* HfHg3 [Pm-3m, #221]: r2SCAN cell volume per atom 21.1 Å^3/atom
* Ba2ZrSnO6 [P4/mmm, #123]: r2SCAN cell volume per atom 14.5 Å^3/atom
* Fe2(OH)3Br [Pm, #6]: r²SCAN+rVV10 cell volume per atom 11.8 Å^3/atom
* K2TiBrCl5 [I4mm, #107]: r²SCAN+rVV10 cell volume per atom 26.1 Å^3/atom
* dibromogermane [C2/c, #15]: HSE06 calculated energy band gap 5.17 eV
* BaBiF5 [C2/c, #15]: PBE cell volume per atom 16.5 Å^3/atom
* CoCu2Be2 [I4/mmm, #139]: r2SCAN mass density 7.15 g/cm^3, E_hull (compound itself excluded from the hull) -5 meV per atom, E_coh per atom 4.19 eV per atom, electronic DOS g(EF) 0.21 per eV per atom
* iron(III) oxychloride [Pmmn, #59]: r²SCAN+U+rVV10 largest atom-resolved magnetic moment 3.89 μB, saturation magnetization 0.00 T, magnetic energy difference ΔE = E_other − EFM (lowest-energy other order) -111.6 meV per magnetic atom
* YMn4In [F-43m]: r2SCAN largest atom-resolved magnetic moment 3.66 μB, saturation magnetization 0.00 T, spin polarization ratio at the Fermi energy (absolute value) 0.0 %, magnetic energy difference ΔE = E_other − EFM (lowest-energy other order) -153.9 meV per magnetic atom
* LiCaSn [P-6m2, #187]: r2SCAN total magnetic moment per atom 0.00 Bohr magnetons per atom
* alpha-molybdenum(III) chloride [C2/m, #12]: r²SCAN+rVV10 largest atom-resolved magnetic moment 1.94 μB, saturation magnetization 0.00 T
* LiTbMgHg4 [P4/nmm, #129]: r2SCAN ΔHf -0.39 eV per atom
* Ni2RhAl3 [P4/mmm, #123]: PBEsol cell volume per atom 12.2 Å^3/atom
* SrPdS2 [Cmcm, #63]: r²SCAN+rVV10 mass density 4.66 g/cm^3, E_coh per atom 4.51 eV per atom
* AgPaSe3 [Cmcm, #63]: r²SCAN+rVV10 total magnetic moment per atom 0.00 Bohr magnetons per atom
* Li2TcCl6 [P-31m]: r2SCAN net Bader charge of chlorine -0.60 e